Computed values

Mg₂HgS₂Se [P3m1, trigonal]
functional: PBEsol
theoretical density: 4.402 g cm⁻³
mean nearest-neighbour distance: 2.489 Å
a-axis length: 4.128 Å
unit-cell edge length c: 10.03 Å
average distance from the Mg site to its 4 nearest neighbors: 2.512 Å

CuVI₂F [P2/m, monoclinic]
functional: PBEsol
theoretical density: 5.736 g cm⁻³
mean nearest-neighbour distance: 2.403 Å
a-axis length: 3.963 Å
cell parameter along the b axis: 3.763 Å
unit-cell edge length c: 7.690 Å
conventional-cell β: 102.2 °

intermetallic ZnAg₃ [Pm3̄m, cubic]
functional: PBE
theoretical density: 9.450 g cm⁻³
mean nearest-neighbour distance: 2.891 Å
a-axis length: 4.089 Å
average distance from the Zn site to its 12 nearest neighbors: 2.891 Å

beryllium zinc sulfide BeZnS₂ [P3m1, trigonal]
functional: PBE
theoretical density: 3.323 g cm⁻³
mean nearest-neighbour distance: 2.177 Å
a-axis length: 3.641 Å
unit-cell edge length c: 6.030 Å
first-shell ⟨d⟩ at the S site: 2.209 Å

Ru₄SiPd [P6̄m2, hexagonal]
functional: PBE
theoretical density: 10.62 g cm⁻³
mean nearest-neighbour distance: 2.521 Å
a-axis length: 4.293 Å
unit-cell edge length c: 5.278 Å
average distance from the Pd site to its 11 nearest neighbors: 2.683 Å

indium gallium scandium arsenide InGaScAs₃ [I4mm, tetragonal]
functional: PBE
theoretical density: 5.593 g cm⁻³
mean nearest-neighbour distance: 2.679 Å
a-axis length: 3.785 Å
unit-cell edge length c: 18.83 Å
average distance from the As site to its 5 nearest neighbors: 2.736 Å

cubic BN, ε_biax = -0.8% in the (001) plane
functional: PBE
theoretical density: 3.507 g cm⁻³
mean nearest-neighbour distance: 1.563 Å
minimum first-shell distance around N: 1.563 Å
longest N–X distance (X = first-shell neighbor): 1.563 Å
strain along the (001) plane normal: 0.343 %
expt.: unstrained BN (cubic, F-43m): density 3.48 g/cm³ (theoretical full density)

TiSiAs₂O [Cm, monoclinic]
functional: PBEsol
theoretical density: 4.685 g cm⁻³
mean nearest-neighbour distance: 2.007 Å
a-axis length: 5.349 Å
cell parameter along the b axis: 4.877 Å
unit-cell edge length c: 7.043 Å
conventional-cell β: 111.1 °